NiCoO3 in P-1, #2
functional: r2SCAN+U
volume: 9.1 Å³/atom

Mg14CdFeSi8O32 in P-1, #2
functional: r2SCAN+U
volume: 10.5 Å³/atom